Simulation summary

PBEsol run on PtTe [R-3m, no. 166], (10-11) surface plane, 6.8 Å thin film finished: E_vac − EF = 4.35 eV
LDA run on GaTeCl [Pnnm, no. 58] (remark: doubtful: it includes the strain energy of another functional's geometry) finished: ΔHf = -0.80 eV atom⁻¹
revPBE run on Pb5Se2Te3 [C2/m], (010) surface, 12.6 Å film finished: ionization energy = 4.34 eV
r²SCAN run on Ni3Al4 [C2/m] finished: electronic density of states near the Fermi level (within about 0.2 eV) = 0.488 states/eV per atom
PET-OMat-S (machine-learned potential) run on PtCo2Fe [Pmmm, no. 47], neutral cobalt-on-platinum antisite defect, pure-element reservoirs, 32-atom supercell finished: ΔEf = 0.40 eV
LDA run on Ta3Hf2 [C2/m, no. 12], (100) surface plane, 13.8 Å thin film finished: γ_surf = 2.13 J/m^2
PBEsol run on SnGaAg2 [P-6m2, no. 187], (11-20) surface plane, 9.7 Å thin film (remark: doubtful: it includes the strain energy of another functional's geometry) finished: γ_surf = 0.56 J/m^2
LDA run on CuCoSi2 [Pmc21, no. 26] (remark: doubtful: it includes the strain energy of another functional's geometry) finished: ΔHf = -0.33 eV atom⁻¹
PET-MAD-S 1.6 (machine-learned potential) run on GaIn2N3 [I-4m2, no. 119], (100) surface plane, 6.9 Å thin film finished: γ_surf = 1.55 J/m^2
PBE run on TiTaS2 [Imm2], (100) surface, 6.6 Å film finished: γ_surf = 1.50 J/m^2
PBE run on ordered Ga0.5Al0.5As [Pmn21, no. 31], (100) surface plane, 6.1 Å thin film finished: ionization energy = 5.21 eV
PBE run on HfRhGa [P-62m] finished: electronic density of states near the Fermi level (within about 0.2 eV) = 0.611 states/eV per atom
r²SCAN run on ordered In0.5Ga0.5N [Cm, no. 8], silicon dopant on a gallium site (site 2 of 3), 1-in-9 replacement finished: substitutional energy = -0.43 eV
PBE run on anti-rutile dititanium nitride, neutral nitrogen self-interstitial, calculated in a cell of 24 atoms finished: largest atomic shift in the host crystal = 0.073 Å
PBE run on L12 Pd3Ni (remark: doubtful) finished: net magnetic moment μ = 0.39 μB per atom
PBEsol run on Ni4PdMnCo6Fe4 [Fmmm, no. 69] finished: average volume per atom = 11.0 Å3/atom